Simulation summary

We ran HSE06 on an added F atom (bonded to 2 Al at 1.76 to 1.98 Å with an angle of 113°; 4.2 Å into the amorphous Al2O3 from the interface) at an O vacancy with added 2 F (charge 0; 5.6 Å into the amorphous Al2O3 from the interface) in a stack of bilayer of a-Al$_2$O$_3$ on top of a-InGaZnO$_4$ (remark: one small model of the interface) and found that its intrinsic-atomic-orbital (IAO) charge of F (ground state) is -0.49 e.